DFT results

When Cr on Al's site in wurtzite AlN in P63mc (charge -1, spin 2, about C3v symmetry, nucleus: Al with 4 N at 1.86 to 1.91 Å, 3.08 Å from the atom with the most spin, mean of 3 alike) is calculated with DD-PBE0 on HSE06 geometries, the quadrupole coupling constant CQ(²⁷Al) is -3.90 MHz and the atomic spin population (Voronoi partitioning) is 0.010 electrons.